First-principles data

DFT (r2SCAN) run on Ag3InGa2Se6 (I-4) finished: r2SCAN high-frequency relative permittivity = 7.92